First-principles data

RbPtGe2 (Cmcm) by r²SCAN → mean interband ε2 from 800 to 2500 nm 18
Zr2PdSi2 (C2/m) by r²SCAN → mean interband ε2 from 800 to 2500 nm 33
Sc3Ni2Ga9 (Immm) by r²SCAN → mean interband ε2 from 800 to 2500 nm 31
ZrPd6Au2 (P42/mnm) by r²SCAN → mean interband ε2 from 800 to 2500 nm 30